{"formula": "Al2In2Sb5Tl", "sg": "#44", "xc": "DFT-PBEsol", "lowest optical phonon at the zone centre (negative if imaginary) [cm⁻¹]": 24.01}
{"formula": "CaGaPt2Sr", "sg": "#44", "case": "biaxially strained by -0.5% in the (010) plane", "xc": "SevenNet-0 (machine-learned potential)", "lowest optical phonon at the zone centre (negative if imaginary) [cm⁻¹]": 56.56}